DD-PBE0 on r²SCAN+rVV10 geometries predicts that (Ca, H) co-doped rutile TiO$_{2}$ (1 Ti-site Ca and 2 interstitial H in 16 f.u.) (most stable configuration found, fully relaxed cell, P1 symmetry) (remark: not checked against measurements; the rutile cell can't hold a distortion that may lower it) has a calculated energy gap of 3.32 eV.
HSE06 on r²SCAN+rVV10 geometries gives germanium-doped Hf$_{0.5}$Zr$_{0.5}$O$_{2}$ in the polar Pca2_1 phase, Ge on 6.25% of cation sites (0% biaxially strained (111) film, disorder represented by a single Hf$_{15}$Zr$_{15}$Ge$_{2}$O$_{64}$ SQS, concerted polarization flip via Pbcm as the oxygens pass between cations from one side of their plane to the other) a calculated energy gap (at the transition state) of 5.19 eV.
DD-PBE0 on r²SCAN+rVV10 geometries gives anatase TiO$_{2}$ co-doped with 2 Sc substituting for Ti and 2 interstitial Li per 8 formula units (stress-free P$\bar{1}$ cell, most stable atomic arrangement found) (remark: not checked against measurements; functionals give different space groups) a calculated energy gap of 3.71 eV.
DFT (r2SCAN) predicts that Ca-doped antipolar orthorhombic Pbca Hf$_{0.5}$Zr$_{0.5}$O$_{2}$ with 3.12% Ca on the cation sites and 1.56% charge-compensating O vacancies on the O sites (epitaxially strained to the (001) plane of the polar phase at -1% biaxial strain, in its own lowest-energy orientation, single Zr$_{16}$Hf$_{15}$CaO$_{63}$ SQS) (remark: not checked against measurements) has a calculated energy gap (counting any defect levels) of 4.35 eV.
HSE06 on r²SCAN+rVV10 geometries predicts that polar orthorhombic Hf$_{0.5}$Zr$_{0.5}$O$_{2}$ (space group Pca2_1) with 12.5% of the cations replaced by Gd and 12.5% by Ta (zero stress, single Hf$_{12}$Zr$_{12}$Gd$_{4}$Ta$_{4}$O$_{64}$ SQS, homogeneous polarization switching via Pbcm, O ions crossing the cation planes) (remark: 4f levels left out) has a calculated energy gap (at the transition state) of 5.03 eV.
rev-vdW-DF2 gives a 4-layer stack of BN in Ab Bc Ab Ba stacking (atomic planes listed from the bottom, A/B/C for anions and a/b/c for cations) (remark: not checked against measurements) a calculated energy gap of 4.30 eV.
hybrid DFT (HSE06) predicts that orthorhombic Pca2_1 Hf$_{0.5}$Zr$_{0.5}$O$_{2}$ doped with Si on 6.25% of the cation sites, with uncompensated vacancies on 1.56% of the O sites (fully relaxed Hf$_{15}$Zr$_{15}$Si$_{2}$O$_{63}$ supercell, one special quasi-random structure) (remark: not checked against measurements; the polar phase is strongly distorted) has a calculated energy gap (counting any defect levels) of 3.72 eV.
DFT (LDA) predicts that the polar Pca2₁ phase of HfO$_{2}$ with 6.25 cat.% Fe and compensating vacancies on 1.56% of O sites (fully relaxed Hf$_{30}$Fe$_{2}$O$_{63}$ supercell, one special quasi-random structure) (remark: not checked against measurements) has a calculated energy gap (counting any defect levels) of 0.68 eV.
HSE06 on r²SCAN+rVV10 geometries gives wurtzite-type AlN with Y substituting 25% of the cations in c-axis-oriented columns (stress-free conditions, Al$_{36}$Y$_{12}$N$_{48}$ computational cell, 48 formula units reversing polarization by the lowest-barrier unconstrained path located) a calculated energy gap (at the transition state) of 3.86 eV.
DFT (r2SCAN) predicts that GaN:Zn,Zr (8.33 and 8.33 cat%, respectively), layered hexagonal structure with the layers fixed flat (fully relaxed Ga$_{40}$Zn$_{4}$Zr$_{4}$N$_{48}$ supercell, one special quasi-random structure) (remark: the same calculation in HSE06 missed its lab check) has a calculated energy gap (counting any defect levels) of 1.68 eV.
hybrid DFT (HSE06) predicts that the polar Pca2₁ phase of Hf$_{0.5}$Zr$_{0.5}$O$_{2}$ with 18.8 cat.% Al and compensating vacancies on 4.69% of O sites (fully relaxed Hf$_{13}$Zr$_{13}$Al$_{6}$O$_{61}$ supercell, one special quasi-random structure) (remark: not checked against measurements) has a calculated energy gap (counting any defect levels) of 5.51 eV.
HSE06 on r²SCAN+rVV10 geometries predicts that GaN (wurtzite), Yb content 8.33% of cation sites (zero stress, one Ga$_{44}$Yb$_{4}$N$_{48}$ SQS supercell, best unconstrained minimum-energy path found for switching 48 f.u.) (remark: 4f levels left out) has a calculated energy gap (at the transition state) of 3.01 eV.